* Sr4PoS3 (space group Pm-3m): B3PW91 calculated energy gap 3.4 eV
* Sr2LaNbO6 (space group C2/m), lattice fixed to that of Ba2LaNbO6: AM05 calculated energy gap 3.0 eV
* TiSiO4 (space group I-4m2), lattice fixed to that of TiGeO4: HSE06 calculated energy gap 3.7 eV
* Ga8TeSe7 (space group P3m1), -0.75% uniaxial strain along [11-20]: HSE06+D3(BJ) calculated energy gap 1.4 eV
* ZrTiSi2 (space group P21/m): HSE06 calculated energy gap 0.0 eV
* Ti3WPd2 (space group Cmmm), pressurized to 1.5 GPa: HSE12s+SOC calculated energy gap 0.0 eV
* Hf2PdSi2 (space group Immm), pressurized to 1.5 GPa: HSEsol calculated energy gap 0.0 eV
* AgY4Ga3 (space group P4/mmm): HSE06 calculated energy gap 0.0 eV